Computed values

## 4H-SiC in P63mc, carbon interstitial paired with a scandium-for-silicon substitution, quasi-cubic Si site, spin moment 0 μB in charge state -1 and 1 μB in charge state -2
DD-r²SCAN results
remark: such values missed their lab check
relaxation energy in charge state -1, from the equilibrium geometry of charge state -2: 0.49 eV
mean number of phonons emitted (Huang–Rhys factor) on relaxing in charge state -1 from the charge -2 geometry: 8.3
1D effective phonon energy ħΩ, charge -1, -1/-2 CCD: 53 meV
relaxation energy in charge state -2, from the equilibrium geometry of charge state -1: 0.46 eV
mean number of phonons emitted (Huang–Rhys factor) on relaxing in charge state -2 from the charge -1 geometry: 8.1
1D effective phonon energy ħΩ, charge -2, -1/-2 CCD: 50 meV

## monoclinic HfO2 in P21/c, oxygen vacancy paired with the hafnium vacancy, 3-fold Hf-coordinated O site, mean distance 2.08 Å, total magnetic moment 0 μB for q = 0 and 1 μB for q = -1, metastable configuration for q = 0
HISS results
remark: a lower electronic state was found; one charge is never the lowest (negative U); such values missed their lab check
relaxation energy in charge state 0, from the equilibrium geometry of charge state -1: 3.71 eV
relaxation energy in charge state -1, from the equilibrium geometry of charge state 0: 4.34 eV

## alpha-quartz SiO2 in P3221, boron interstitial, total magnetization (μB): 0 for q = +1, 1 for q = 0, metastable minimum for q = 0
DD-r²SCAN results
remark: one charge is never the lowest (negative U); such values missed their lab check
relaxation energy in charge state +1, from the equilibrium geometry of charge state 0: 1.89 eV
mean number of phonons emitted (Huang–Rhys factor) on relaxing in charge state +1 from the charge 0 geometry: 73
1D effective phonon energy ħΩ, charge +1, +1/0 CCD: 22 meV
1D effective phonon energy ħΩ, charge 0, +1/0 CCD: 23 meV
emission linewidth at 0 K for hole capture by the 0 charge state: 0.63 eV

## β-Ga2O3 in C2/m, N on O's site next to a vacancy of Ga, on the Ga site with 4 O neighbours at a mean 1.84 Å and the O site with 3 Ga neighbours at a mean 1.87 Å, net spin 0 μB at charge +2 and 1 μB at charge +1
DD-r²SCAN results
remark: one charge is never the lowest (negative U); the same atoms are lower as another defect; it has rearranged away from the named sites; such values missed their lab check
relaxation energy in charge state +2, from the equilibrium geometry of charge state +1: 1.75 eV
mean number of phonons emitted (Huang–Rhys factor) on relaxing in charge state +2 from the charge +1 geometry: 41
1D effective phonon energy ħΩ, charge +2, +2/+1 CCD: 39 meV
relaxation energy in charge state +1, from the equilibrium geometry of charge state +2: 1.73 eV
mean number of phonons emitted (Huang–Rhys factor) on relaxing in charge state +1 from the charge +2 geometry: 40
1D effective phonon energy ħΩ, charge +1, +2/+1 CCD: 40 meV